r²SCAN predicts that TiTaMn in Imma has an imaginary part of the interband dielectric function at 0.5 eV of 45, an imaginary part of the interband dielectric function at 0.75 eV of 44, an imaginary part of the interband dielectric function at 1 eV of 44, an imaginary part of the interband dielectric function at 1.25 eV of 39, an imaginary part of the interband dielectric function at 1.5 eV of 37 and an imaginary part of the interband dielectric function at 2 eV of 29.

r²SCAN predicts that Ti₃ZnAl in Cmcm has a ΔE_f of -0.3 eV/atom.

r²SCAN gives Sr₂Zn₃In₄Ga in P-4m2 a Bader partial charge averaged over Sr sites of 1.38 e, a Bader partial charge averaged over Zn sites of -0.36 e, a Bader partial charge averaged over In sites of -0.34 e and a Bader partial charge averaged over Ga sites of -0.33 e.

r²SCAN + SOC gives C₁₆H₁₃N₃O₄S₂ in P-1 a spin-splitting energy ΔE (VB) of 0.00 meV, an α (VB spin splitting) of 0.00 eV Å, a CB spin splitting of 0.00 meV and a conduction-band spin-splitting constant α of 0.00 eV Å.